{"formula": "AgCu3Al2 (11-20) surface", "sg": "P3m1", "case": "6.9 Å film", "xc": "HSE06 hybrid DFT", "calculated E_g [eV]": 0.00}
{"formula": "monoclinic Ga2S3", "case": "Hf on the Ga site (Hf_Ga) (site 2 of 2), 1 in 12", "experiment": "undoped Ga2S3 (Cc): band gap = 3.2 eV", "xc": "HSE06 hybrid DFT", "calculated largest E_g near the Fermi energy [eV]": 1.988, "calculated highest occupied to lowest unoccupied eigenvalue gap [eV]": 0.562, "net magnetic moment of the simulation cell (spin only) [μB]": 1, "maximum site-projected spin moment [μB]": 0.306}
{"formula": "Tb2Ni2Sn (100) surface", "sg": "P4/mbm", "case": "7.2 Å film", "xc": "DFT (PBEsol)", "density of states within about 0.2 eV of the Fermi energy [states/eV per atom]": 3.519, "near-E_F spin polarization [%]": -78.41, "maximum site-projected spin moment [μB]": 5.920}
{"formula": "Zr2SSe2Te", "sg": "Cm", "case": "sheet, 2 layers", "xc": "r2SCAN+D3(BJ)", "energy of cleavage [J/m²]": 0.35}
{"formula": "CsGaSe2 (100) surface", "sg": "C2/c", "case": "10.5 Å film", "xc": "DFT-LDA", "calculated E_g [eV]": 2.07}
{"formula": "Na4CoO4", "sg": "P-1", "case": "neutral Na vacancy (site 1 of 4), 36-atom cell", "xc": "r2SCAN meta-GGA", "remark": "not the ground state", "calculated largest E_g near the Fermi energy [eV]": 0.936, "calculated highest occupied to lowest unoccupied eigenvalue gap [eV]": 0.000}
{"formula": "Mg7BeC16", "sg": "Cm", "case": "close pair", "xc": "mBEEF", "remark": "doubtful: it includes the strain energy of another functional's geometry", "pair binding energy (negative = bound) [eV]": -0.676}
{"formula": "spinel GeCu2O4", "sg": "I41/amd", "case": "Mo substituting for Cu, 1 in 8", "xc": "GAM", "remark": "doubtful: it includes the strain energy of another functional's geometry", "substitution energy E_sub [eV]": -1.70}
{"formula": "Ni2AuIn2 (100) surface", "sg": "P4/mbm", "case": "3.4 Å film", "xc": "r2SCAN meta-GGA", "work function [eV]": 4.19}
{"formula": "CaPd2Zn2", "sg": "I4/mmm", "case": "(100) surface, 8.2 Å film", "xc": "DFT (PBEsol)", "density of states within about 0.2 eV of the Fermi energy [states/eV per atom]": 0.377}
{"formula": "Pt2NiCuAl4", "sg": "P4mm", "xc": "MACE-MPA-0 (machine-learned potential)", "average volume per atom [Å³ per atom]": 13.5}
{"formula": "Pd8AuSn6", "sg": "R-3", "xc": "HSE06 hybrid DFT", "density of states within about 0.4 eV of the Fermi energy [states/eV per atom]": 0.326}
{"formula": "KLi2Sb", "case": "(010)-oriented slab, about 14 Å thick (on the ordered crystal's own axes), with Ag for the outermost Li", "xc": "HISS+SOC", "calculated E_g [eV]": 1.71}
{"formula": "Li2TaBiO6", "sg": "R3", "case": "Hf on the Ta site (Hf_Ta), 1 in 7", "xc": "HSE06 hybrid DFT", "remark": "doubtful: the cell isn't fully relaxed", "calculated largest E_g near the Fermi energy [eV]": 3.015, "calculated highest occupied to lowest unoccupied eigenvalue gap [eV]": 0.000, "net magnetic moment of the simulation cell (spin only) [μB]": 1, "maximum site-projected spin moment [μB]": 0.187}
{"formula": "YHfGe", "sg": "P4/nmm", "case": "Ti on the Hf site (Ti_Hf), 1 in 8", "xc": "optB88-vdW", "remark": "doubtful: it includes the strain energy of another functional's geometry", "substitution energy E_sub [eV]": -0.01}
{"formula": "HfTi2C2 (11-20) surface", "sg": "R-3m", "case": "4.7 Å film", "xc": "SevenNet-l3i5 (machine-learned potential)", "E_surf [J/m²]": 2.60}
{"formula": "Fe5GaGe2", "sg": "I4/mmm", "case": "neutral Ge-on-Ga antisite, 32-atom cell", "xc": "mBEEF", "density of states within about 0.4 eV of the Fermi energy [states/eV per atom]": 0.765, "near-E_F spin polarization [%]": -47.30, "net magnetic moment of the simulation cell (spin only) [μB]": 40.29, "maximum site-projected spin moment [μB]": 2.600}
{"formula": "GeSi11", "sg": "Fmm2", "case": "neutral Si vacancy (V_Si) (site 7 of 8), 36-atom cell, Ge-rich", "xc": "DFT (PBEsol)", "defect formation energy [eV]": 3.16}
{"formula": "LaPt2ZnSi (100) surface", "sg": "P4/nmm", "case": "6.3 Å film", "xc": "DFT (PBEsol)", "density of states within about 0.2 eV of the Fermi energy [states/eV per atom]": 0.498}
{"formula": "ZrTeS4", "case": "Sb on the S site (Sb_S) (next to 2 Te and 1 Zr) in a sheet, 1 in 48", "xc": "DFT (PBEsol)", "net magnetic moment of the simulation cell (spin only) [μB]": 1, "maximum site-projected spin moment [μB]": 0.192}
{"formula": "CsNiC2N2Br", "sg": "I4/mmm", "xc": "DFT (PBEsol)", "elastic constant C33 [GPa]": 33.51, "elastic constant C44 [GPa]": 5.16, "maximum site-projected spin moment [μB]": 1.403, "ν_VRH": 0.316}
{"formula": "Cs2RuO2Cl4 (100) surface", "sg": "I4/mmm", "case": "14.5 Å film", "xc": "DFT (PBEsol)", "electron affinity χ [eV]": 5.12}
{"formula": "cubic ZnO2 (001) surface", "case": "7.3 Å film", "xc": "HSE12", "remark": "doubtful: it includes the strain energy of another functional's geometry", "E_surf [J/m²]": 0.68}
{"formula": "Ca3Ag2F8 (001) surface", "sg": "P2/m", "case": "9.6 Å film", "xc": "r2SCAN meta-GGA", "ionization potential [eV]": 6.47}